formula  symmetry  system  theory  remark  ΔE_sub [eV]
SnSi₄C₃Ge₂  #8  B-on-Si substitution (B_Si) (site 4 of 4), 1 in every 12 substituted  PET-OMAD-S (machine-learned potential)  -  -0.63
MoSiC₂  #115  Sb-on-Mo substitution (Sb_Mo), 1 in every 8 substituted  LDA  doubtful: it includes the strain energy of another functional's geometry  0.99
GeSi9C2  Cm  In substituting for Si (site 4 of 9), 1 in 18  r²SCAN  -  1.52
HfZrTiN3  P3m1  B substituting for N (next to 3 Hf and 3 Zr), 1 in 12  SCAN  doubtful: it includes the strain energy of another functional's geometry  2.64
Hf3ZrO8  P-42m  Y substituting for Zr, 1 in 4  r²SCAN  -  2.59
TaAsCl  P-6m2  S substituting for Cl, 1 in 8  PET-OMat-S (machine-learned potential)  doubtful: it includes the strain energy of another functional's geometry  -0.78
ordered Si₀.₅Ge₀.₁₂₅Sn₀.₃₇₅  #8  As-on-Ge substitution (As_Ge), 1 in every 4 substituted  SevenNet-l3i5 (machine-learned potential)  -  0.45
Al₃Ga₂InAs₆  #6  Si-on-Ga substitution (Si_Ga) (site 1 of 2), 1 in every 4 substituted  PET-OMat-S (machine-learned potential)  -  1.11
cubic perovskite BaLiF₃  -  Co-on-Li substitution (Co_Li), 1 in every 8 substituted  revPBE  doubtful: it includes the strain energy of another functional's geometry  5.55
WNbSe₄  #164  Cl-on-Se substitution (Cl_Se) (site 4 of 4), 1 in every 24 substituted  GGA-PBE  doubtful: it includes the strain energy of another functional's geometry  -0.93
ordered AlAs₀.₈Sb₀.₂  #160  Hg-on-Al substitution (Hg_Al) (site 1 of 5), 1 in every 20 substituted  LDA  doubtful: it includes the strain energy of another functional's geometry  1.40
Ga₄N₃P  #156  Zn-on-Ga substitution (Zn_Ga) (site 2 of 4), 1 in every 16 substituted  LDA  doubtful: it includes the strain energy of another functional's geometry  -0.01
Mg₃Li₂As₂S  #123  Si-on-As substitution (Si_As), 1 in every 8 substituted  revPBE+D3(BJ)  doubtful: it includes the strain energy of another functional's geometry  2.06
2H-WS₂  -  vanadium-on-W substitution, 1 in every 8 substituted  PBE+D3(BJ)  -  -0.12
Al4Se3S  P3m1  Sn substituting for Al (site 2 of 4), 1 in 16  LDA  doubtful: it includes the strain energy of another functional's geometry  1.52
ordered Sn₀.₂Si₀.₈C  #160  Al-on-Si substitution (Al_Si) (site 4 of 4), 1 in every 16 substituted  GGA-PBE  doubtful  0.81
Ga2AsSb  P3m1  P substituting for As (site 3 of 3), 1 in 9  RPBE  doubtful: it includes the strain energy of another functional's geometry  0.08
MAX-phase Ti₂CGe  -  Mo-on-Ti substitution (Mo_Ti), 1 in every 16 substituted  GGA-PBEsol  doubtful: it includes the strain energy of another functional's geometry  1.10
LiC₆  #191  Cu-on-Li substitution (Cu_Li), -3% (0001) epitaxial strain, dopant fraction 1/6  GGA-PBE  doubtful: it includes the strain energy of another functional's geometry  2.48
Sn₂RbAsBr₂  #187  Se-on-Br substitution (Se_Br), 1 in every 8 substituted  GGA-PBEsol  doubtful  1.01
PdAu  R-3m  Fe substituting for Pd, 1 in 16  GGA-PBE  doubtful  0.18
chalcopyrite CdGeAs₂  #122  Sn-on-Ge substitution (Sn_Ge), 1 in every 8 substituted  GGA-PBE  doubtful: it includes the strain energy of another functional's geometry  -0.04
ordered In₀.₅Al₀.₅P  #156  Pb-on-Al substitution (Pb_Al), 1 in every 9 substituted  PBE+D3  doubtful: it includes the strain energy of another functional's geometry  1.96
In₂CdSe₄  #111  P-on-Se substitution (P_Se), 1 in every 16 substituted  r²SCAN  -  1.96
libethenite (HCu₂PO₅)  -  N-on-O substitution (N_O) (site 2 of 4), 1 in every 20 substituted  GGA-PBE  doubtful  3.63
zinc-blende CuCl  -  S-on-Cl substitution (S_Cl), 1 in every 16 substituted  MACE-MPA-0 (machine-learned potential)  -  0.16
Al₄RhRu₃  #229  Ni-on-Rh substitution (Ni_Rh), 1 in every 4 substituted  MACE-MPA-0 (machine-learned potential)  -  0.74
Al₂GaInN₄  #6  Ge-on-Ga substitution (Ge_Ga), 1 in every 4 substituted  SevenNet-l3i5+D3(BJ) (machine-learned potential)  -  0.78
InNaF₄  #166  Cd-on-In substitution (Cd_In), 1 in every 4 substituted  LDA  doubtful: it includes the strain energy of another functional's geometry  3.93
Ge₂Si  #11  B-on-Si substitution (B_Si), 1 in every 8 substituted  rVV10  doubtful: it includes the strain energy of another functional's geometry  0.72
Bi₂Pb₂Te₅  #164  Al-on-Pb substitution (Al_Pb), 1 in every 8 substituted  rev-vdW-DF2  -  0.28
TaMoSe4  P-6m2  W substituting for Mo, 1 in 4  optB88-vdW  doubtful: it includes the strain energy of another functional's geometry  0.34